Q: What does HSE06 give for CsRbBr2F2 [I4mm, tetragonal]?
A: The calculated band gap is 3.8 eV.

Task: estimate the r2SCAN+SOC result for Sc substituting for Au in Au [Fm-3m] (1 in 27).
Answer: substitution energy -2.4 eV

Q: What does PBEsol give for a (11-20)-oriented film of RuB (~7 Å thick, outermost Ru replaced by Fe)?
A: The calculated band gap is 0.0 eV.

Q: What does r2SCAN give for Ti15PtC10 [R3m]?
A: The lattice constant a is 6.103 Å and the lattice constant c is 29.53 Å.

Q: What does r2SCAN give for a neutral Cr vacancy in KCrO2 [P63/mmc] (32-atom cell) (remark: not the ground state)?
A: The calculated widest gap near the Fermi level is 0.874 eV and the calculated gap between filled and empty levels is 0.000 eV.

Q: What does BEEF-vdW give for a Se substitutional on Te (Se_Te) (next to 4 Zn) in MgCdZn2Te4 [P3m1, trigonal] (1 out of 16)?
A: The substitution energy is -0.2 eV.

Task: estimate the PET-OMAD-S (machine-learned potential) result for CsRbMgI4 [I4mm, tetragonal].
Answer: formation energy -1.4 eV per atom

Task: estimate the HSE06 result for the (110) surface plane of LiTiSi2O6 clinopyroxene [C2/c, monoclinic] (film thickness 12.6 Å).
Answer: surface energy 0.7 J/m²

Q: What does r2SCAN give for a neutral Cu antisite on the Ag site (Cu_Ag) (site 1 of 2) in Au12Ag3Cu [P4/mmm, tetragonal] (32-atom supercell)?
A: The density of states within about 0.4 eV of the Fermi level is 0.280 states/eV per atom.

Q: What does PBEsol give for a two-dimensional crystal of PbZnTe2 [P3m1, trigonal] (layer number N = 1)?
A: The electron effective mass is 0.11 electron masses.

Task: estimate the PBEsol result for Mg3RuPd2In2Ge [Amm2].
Answer: longitudinal speed of sound in a polycrystal 4.574 km/s, transverse speed of sound in a polycrystal 2.336 km/s and elastic Debye temperature 300.8 K

Task: estimate the PBEsol result for a La substitutional on Th (La_Th) in Mg2Th [Fd-3m, cubic] (1 out of 8).
Answer: lattice constant a 8.482 Å, mean distance from the doped site to its 16 nearest neighbours 3.579 Å and change in volume per atom 0.794 %

Q: What does GAM give for the (010) surface of Cu2GeS2Se [Imm2] (5.6 Å film)?
A: The electron affinity is 4.5 eV.

Task: estimate the r2SCAN result for the (001) surface of IrAsTe [P213] (6.2 Å film).
Answer: ionization energy 5.0 eV

Task: estimate the HSE06 result for the (11-20) surface plane of LaLuO3 [P3m1, trigonal] (film thickness 7.5 Å).
Answer: electron affinity 1.2 eV

Q: What does BEEF-vdW give for a Pd substitutional on Au (Pd_Au) (next to 5 Au, 1 Cu and 5 In) in Au6CuIn3 [R-3, rhombohedral] (1 out of 24)?
A: The density of states within about 0.4 eV of the Fermi level is 0.316 states/eV per atom.

Task: estimate the HSE06 result for the (11-20) surface of Ti4SiC2S [P-6m2] (6.2 Å film).
Answer: calculated band gap 0.0 eV

Q: What does r2SCAN give for Ge2Si [Pmm2, orthorhombic]?
A: The calculated widest gap near the Fermi level is 0.533 eV and the calculated gap between filled and empty levels is 0.533 eV.

Task: estimate the r2SCAN result for a neutral Sc-site vacancy (V_Sc) (14-fold site) in Sc3Pd4Ag [R-3m, rhombohedral] (32-atom supercell).
Answer: density of states within about 0.4 eV of the Fermi level 0.538 states/eV per atom

Task: estimate the HSE06 result for the (110) surface plane of CrAs2 [Cmc2_1, orthorhombic] (film thickness 8.8 Å).
Answer: magnetic moment 0.8 μB per atom

Q: What does r2SCAN give for the (110) surface plane of Ta8Cr [I4/mmm, tetragonal] (film thickness 6.9 Å)?
A: The work function is 4.9 eV.

Task: estimate the r2SCAN result for the (110) surface plane of Cs5AgBr4 [I4/mmm, tetragonal] (film thickness 7.2 Å).
Answer: surface energy 0.1 J/m²

Task: estimate the PBEsol result for a sheet of HfCrS2Te2 [P2/m] (2 layers).
Answer: work function 5.3 eV

Q: What does BEEF-vdW give for the (10-10) surface of ZrNi2Si [P63/mmc] (10.2 Å film) (remark: doubtful: it includes the strain energy of another functional's geometry)?
A: The surface energy is 2.5 J/m².